First-principles data

## Ga6InAs3Sb4 [Imm2]
LDA results
theoretical E_LUMO − E_HOMO: 0.057 eV

## In4P2AsSb [Cm], Si atom occupying a P lattice site (site 3 of 4), sublattice concentration 1/8
vdW-DF2 results
theoretical E_LUMO − E_HOMO: 0.000 eV

## FeNaCs2Br6 [I4/mmm], neutral Na interstitial, 30-atom simulation cell
DD-RSH-CAM results
remark: not the ground state
theoretical E_LUMO − E_HOMO: 3.362 eV
net spin magnetisation per cell: 14 μB
maximum spin magnetic moment on a single atom: 4.390 μB

## ScBiS2 [P1], neutral H interstitial, 32-atom cell
HSE06 results
remark: doubtful: the cell isn't fully relaxed
theoretical E_LUMO − E_HOMO: 0.000 eV

## Ni2ScB [P3_212]
SG4 results
theoretical E_LUMO − E_HOMO: 0.000 eV

## CuAu-ordered CuInS2 [P-4m2], Ge substituting for In, 1 in 8
GGA-PBEsol results
theoretical E_LUMO − E_HOMO: 0.000 eV

## SnPb4SSe4 [R3m], As atom occupying a S lattice site, sublattice concentration 1/4
LDA results
theoretical E_LUMO − E_HOMO: 0.000 eV

## Li2TeCl6 [P-31m], neutral Cl vacancy, 27-atom cell
HSE12 results
theoretical E_LUMO − E_HOMO: 1.945 eV
net spin magnetisation per cell: 1 μB
maximum spin magnetic moment on a single atom: 0.376 μB